First-principles data

Ag₂HgBr₂I₂ (No. 3), neutral Hgᵢ, periodic cell with 28 atoms; evGW0@r²SCAN; computed gap between filled and empty levels: 2.017 eV
chalcopyrite copper aluminium diselenide (No. 122), Te_Al, 1 in every 8 substituted; vdW-DF2; computed gap between filled and empty levels: 0.000 eV